Calculated properties

Nb2C [P-3m1] / SG4 / density of states within about 0.4 eV of the Fermi level 0.497 states/eV per atom
Mg9InSi2 [P4/mmm] / PBEsol / density of states within about 0.4 eV of the Fermi level 0.367 states/eV per atom / shear modulus (Hill average) 26.72 GPa / Young's modulus (Hill average) 67.91 GPa / elastic constant C11 79.70 GPa / elastic constant C12 39.75 GPa / elastic constant C13 28.56 GPa
As2 Ba1 Ca1 P2 [P1̄] / HSE06 / density of states within about 0.4 eV of the Fermi level 0.098 states/eV per atom
Co1 Nb1 Ni1 Si2 [F222] / HSE06 / density of states within about 0.4 eV of the Fermi level 0.255 states/eV per atom / spin polarisation near the Fermi level -38.69 % / largest spin moment on one atom 1.480 μB
Mg5 Pd3 Zn3 Zr1 [Imm2] / HSE06 / density of states within about 0.4 eV of the Fermi level 0.356 states/eV per atom
C6 Mo1 Si4 W1 [P3m1] / TM / density of states within about 0.4 eV of the Fermi level 0.328 states/eV per atom
Ag1 Li1 Pd6 Pt4 [I4/mmm] / AM05 / density of states within about 0.4 eV of the Fermi level 1.299 states/eV per atom
Mg5NbO6 [C2/m] / vdW-DF-cx (remark: doubtful: a missing or small moment may come from starting with too little spin, or none) / density of states within about 0.4 eV of the Fermi level 0.570 states/eV per atom
Ca6NiPd2In3 [Cmmm] / SG4 / density of states within about 0.4 eV of the Fermi level 0.562 states/eV per atom / energy of mixing from Ca2PdIn and Ca2NiIn in the P4/mmm structure 2.015 meV/atom
Cr1 Ir6 Mo2 Zn3 [Cmmm] / mBEEF / density of states within about 0.4 eV of the Fermi level 0.542 states/eV per atom
Ag1 Al3 Au1 Sr1 [P6₃/mmc] / r2SCAN+SOC / density of states within about 0.4 eV of the Fermi level 0.288 states/eV per atom
SrPd2Pt2Ag [Imm2] / PBEsol / density of states within about 0.4 eV of the Fermi level 0.592 states/eV per atom / shear modulus (Hill average) 52.65 GPa / Young's modulus (Hill average) 140.4 GPa / highest zone-centre vibration of the computed cell 257.3 cm⁻¹ / energy of mixing from SrPd4Ag and SrPt4Ag in the F-43m structure -3.858 meV/atom / Poisson's ratio (Hill average) 0.333
TiTa2Nb3N6 [P3m1] / r2SCAN / density of states within about 0.4 eV of the Fermi level 0.285 states/eV per atom
S1 Se1 Zr1 [Pmn2₁], constrained to the TiSSe lattice / LDA / density of states within about 0.4 eV of the Fermi level 0.198 states/eV per atom
Ba2 Mg1 O1 Sr1 [P4/mmm] / PBEsol / density of states within about 0.4 eV of the Fermi level 0.798 states/eV per atom / shear modulus (Hill average) 16.48 GPa / Young's modulus (Hill average) 41.89 GPa / highest zone-centre vibration of the computed cell 210.9 cm⁻¹ / Poisson's ratio (Hill average) 0.271 / longitudinal speed of sound in a polycrystal 3.535 km/s
Mo3 O8 W1 [Pm3̄m] / PBEsol / density of states within about 0.4 eV of the Fermi level 0.370 states/eV per atom / spin polarisation near the Fermi level -72.84 % / shear modulus (Hill average) 141.7 GPa / Young's modulus (Hill average) 366.8 GPa / largest spin moment on one atom 1.310 μB / Poisson's ratio (Hill average) 0.294